First-principles data

amorphous InGaZnO4, Zn atom (bonded to 4 O; 2.79 Å from the defect) at interstitial H (charge -1; as H on metal; nearest metals Ga at 1.7 Å, Zn at 1.7 Å, Zn at 2.8 Å, Ga at 3.1 Å and Zn at 3.2 Å) / LAK on r2SCAN geometries (remark: such values missed their lab check; a learned potential made the glass; usually not the lowest form at this charge) / ⁶⁷Zn C_Q -21.5 MHz